Calculated properties

crystal; case; method; remark; ¹⁷O quadrupole coupling C_Q (eQV_zz/h) [MHz]
amorphous InGaZnO4; "O atom (bonded to 1 In, 1 Ga and 2 Zn; 3.97 Å from the defect) at an O vacancy (charge +2; the missing O was bonded to 2 Ga and 1 Zn; nearest metals Ga at 2.1 Å, Zn at 2.2 Å, Ga at 2.6 Å, Zn at 3.0 Å and In at 3.2 Å)"; HSE06 on r2SCAN geometries; "such values missed their lab check; a learned potential made the glass"; -3.18